Simulation summary

Within vdW-DF-cx, La8SiSb5Bi2 in I-42d (far pair) (remark: doubtful: it includes the strain energy of another functional's geometry) is found to have an interaction energy of the pair (negative for attraction) of 0.001 eV.
The (001) surface of Rb₂SbF₅ in #63 (13.6 Å film) was studied in DFT-PBEsol, where its theoretical smallest direct gap equals 4.418 eV.
Within r²SCAN+rVV10, a neutral Fe monovacancy in FePt₃ in #194 (24-atom cell) is found to have a density of states within about 0.4 eV of the Fermi level of 0.778 states/eV per atom, a spin polarisation near the Fermi level of -1.51 %, a net spin moment of the cell of 24.06 μB and a largest spin moment on one atom of 3.528 μB.
Within DFT-HSE06, La substituting for Ba in Ba2Ag3GaAl4 in C222 (1 in 6) is found to have a substitution energy of -0.97 eV.